rev-vdW-DF2 predicts that the surface reaction Si3H8* → SiH3SiH2SiH2* + H* on the silicon-terminated (111) face of C54-phase TiSi2 at an initial CH3CH(CH3)O coverage of 4.4 per nm² (surface cell area 1.36 nm²) (remark: this method missed its lab check on clean surfaces' barriers; the surface itself rearranges; the layer rearranges into a lower form than its reference; an adsorbed state may be short-lived; it may split as it lands; the layer has a lower arrangement that the search missed; the saddle has no imaginary mode on a rigid slab; counts from the reactant's rearranged layer; the top may be too high, as its layer is in a higher form than the reactant's; the search may have missed a lower arrangement of the layer; the barrier may be too low, as DFT didn't follow the whole path) has a forward barrier Ea,fwd, referenced to the adsorbed reactant of 2.00 eV.
harmonic transition-state theory on RPBE//rev-vdW-DF2 gives decomposition of adsorbed Al(CH3)3Cl to adsorbed Al(CH3)2Cl and adsorbed CH3 on the Mo(321) surface (remark: no saddle, as the path falls straight to the products; further bonds break past the saddle) a log10(kf/s⁻¹) at 200 °C of 11.2, a log10(kf/s⁻¹) at 300 °C of 11.3, a log10(kf/s⁻¹) at 400 °C of 11.4 and a log₁₀(k_−1/s⁻¹), reverse step, per site with θ = 1 for each reacting adsorbate, T = 300 °C of -0.9.
r²SCAN with a full core hole predicts that an O atom (neighbours Ga at 1.85 Å (which has 5 O), Ga at 1.97 Å (5 O), Zn at 2.00 Å (5 O)) in amorphous gallium zinc oxide with an atomic Ga:Zn ratio of 1:1 (pristine structure from quench run 5, 1 eV line broadening, absolute energy scale set by the measured peak of ZnO) (remark: not checked against measurements; a learned potential made the glass) has a σ_peak (O K-edge absorption, 1st of 2 peaks) of 0.95 Mb and a X-ray absorption cross-section σ at the 2nd of 2 O K-edge peaks of 0.77 Mb.
PBEsol ΔSCF on r²SCAN geometries predicts that a substitutional C impurity at the O site neighboring a substitutional La impurity at the Zr site in ZrHfO4 [Pc] (polar orthorhombic phase, Hf and Zr in alternate (001) planes, charge -1, on the O site with 2 Hf at 2.13 to 2.25 Å and 2 Zr at 2.13 to 2.26 Å, atom: O with 1 Hf at 2.02 Å, 1 Zr at 2.06 Å and 1 La at 2.29 Å, 2.3 Å from the defect) (remark: such values missed their lab check) has an O 1s BE shift referenced to the same crystallographic site in the pristine host of -0.49 eV and an O 1s core-level binding energy shift relative to the average over O sites in the perfect crystal of -0.72 eV.